Calculated properties

tetragonal AlPt₂MgBa (space group I-4m2), substitutional Pd on the Pt site (PdPt), 1 of 10 replaced by mBEEF (remark: doubtful: it includes the strain energy of another functional's geometry) → substitution energy 0.48 eV
tetragonal Ti₃ZrN₄ (space group I4/mmm), substitutional B on the N site (BN) (next to 4 Ti and 2 Zr), 1 of 16 replaced by hybrid DFT (HSE06) → substitution energy 2.23 eV